Calculated properties

[ωB97X-D3(BJ)] transition state for the protolysis reaction ReCl5 + HN(CH3)2 → Re(N(CH3)2)Cl4 + HCl in the gas phase, triplet PES: magnitude of the imaginary frequency = 985 cm-1, total Hirshfeld charge on the first reactant's atoms = -0.16 e, net spin population on the first reactant's atoms = 1.99
[r2SCAN on r2SCAN+rVV10 geometries] clean (0001) face of Al2O3 in the alpha phase, surface O atom (bonded to Al, and to W of the adsorbate; 1.4 Å above the adsorbate-free surface's top heavy atom) beside reacted WOCl4 (split into Cl2OW (on Al and O) and 2 × Cl (on Al)), surface coverage 0.73 nm⁻² (remark: other products may be lower; less sure, as electrons probably drifted into a level that the hole pulls down): Bader charge of O (with the core hole, counting its charge) = -0.70 e
[r2SCAN+rVV10] clean Si-Co-Si trilayer-terminated CoSi2(111), surface Co atom (bonded to 7 Si, and to O and Ru of the adsorbate; 0.7 Å below the adsorbate-free surface's top heavy atom) beside reacted RuO4 (split into O3Ru (on Co and Si) and O (on Co and Si)), surface coverage 0.91 nm⁻² (remark: other products may be lower): shortest bond length Co-Si = 2.27 Å, longest bond length Co-Si = 2.58 Å, bond length Co-O (to the adsorbate) = 2.15 Å, bond length Co-Ru (to the adsorbate) = 2.59 Å
[r2SCAN meta-GGA] amorphous indium gallium zinc oxide with an atomic ratio of In:Ga:Zn = 5:1:6, O atom (bonded to 1 In, 1 Ga and 2 Zn; 3.52 Å from the defect) at an O vacancy holding two H (charge +2; as one H on metal and a hydroxyl; the missing O was bonded to 4 Zn; nearest metals Zn at 1.9 Å, Zn at 1.9 Å, Zn at 2.0 Å, Zn at 2.0 Å and Ga at 3.6 Å) (remark: such values missed their lab check; a learned potential made the glass): quadrupole coupling C_Q of ¹⁷O = 2.82 MHz, field-gradient asymmetry η = 0.81
[r2SCAN+rVV10] OH-terminated α-cristobalite SiO2(101) with 4.9 single Si-OH groups per nm², band of the bend of OH bonded to Si (mixed with the Si-O stretch of OH bonded to Si; motion of the slab's own bonds; the higher in wavenumber of 2 such; one mode per cell) at the reacting site before the step O-MoCl4* + BEt3 → O-MoEtCl3* + BEt2Cl (earlier: MoCl5 binds at O-H and loses Cl as HCl), cell covering 1.6 square nanometres (remark: not checked against measurements): infrared intensity (per cell, field normal to the surface) = 0.8 km/mol
[r2SCAN meta-GGA] interstitial Cl in amorphous In-Zn oxide (In:Zn = 1:5) (remark: a learned potential made the glass; not checked against measurements; a lower hop is often missed; one hop doesn't show how mobile it is): standard deviation over sites of the lowest single-hop barrier (charge -1, Cl moves to another place) = 0.33 eV
[optB86b-vdW on r2SCAN geometries] N3 Nb4 [I4/mmm], Ir at an interstitial site (remark: not checked against measurements): solution energy (against bulk Ir) = 4.47 eV
[harmonic transition-state theory on optB88-vdW//rev-vdW-DF2] SiH2I2* dissociation to SiH2I* + I* over F-precovered (15.4 nm⁻²), Si-terminated C54-TiSi2(111), 1.36 nm² of surface per periodic cell (remark: the same calculation in rev-vdW-DF2 missed its lab check on clean surfaces' barriers; the surface itself rearranges; the layer rearranges into a lower form than its reference; the layer has a lower arrangement that the search missed; counts from the reactant's rearranged layer; the top may be too high, as its layer is in a higher form than the reactant's; may include a further rebuilding of the surface): log10 of the forward rate constant in s⁻¹ (200 °C) = -14.1, log10 of the forward rate constant in s⁻¹ (300 °C) = -9.5, log10 of the forward rate constant in s⁻¹ (400 °C) = -6.3
[DFT (PBEsol)] O lattice diffusion in bcc Nb (remark: the same calculation in r2SCAN missed its lab check): energy of the substitutional O above the most stable state of O there = 1.99 eV, energy of the interstitial O above the most stable state of O there = 0.00 eV
[HSE06 hybrid DFT] 4H-SiC [P63mc], As on Si's site next to F on C's site, 4H polytype, charge +1, spin 1/2, on the hexagonal site of Si and the quasi-cubic site of C, about C1 symmetry, nucleus: F with 2 Si at 1.77 Å, part of the defect, 2.59 Å from the atom with the most spin: net spin on the atom (in its Voronoi cell) = 0.068 electrons, net s spin on the atom (in its PAW sphere) = 0.004 electrons, net p spin on the atom (in its PAW sphere) = 0.015 electrons
[RPBE at r2SCAN's lattice] Ga1 N1, F at an interstitial site neighboring substitutional O on the N site, defect charge 0, Cs point symmetry: bond length O-Ga (the shortest at the defect, 72-site cell, one k-point) = 1.880 Å, bond length F-Ga (the shortest at the defect, 72-site cell, one k-point) = 1.948 Å
[r2SCAN on HSE06 geometries] cubic Y2O3 [Ia-3], Si on Y's site next to a vacancy of O, charge 0, spin 1/2, on the Y site with 6 O at a mean 2.28 Å, about C1 symmetry, nucleus: Y with 5 O at 2.14 to 2.36 Å, 3.83 Å from the atom with the most spin (remark: this charge is never the stable one; the isotropic part lacks core polarization): isotropic ⁸⁹Y hyperfine coupling a = -10.6 MHz, axial ⁸⁹Y hyperfine coupling b (A∥ = a + 2b) = -1.60 MHz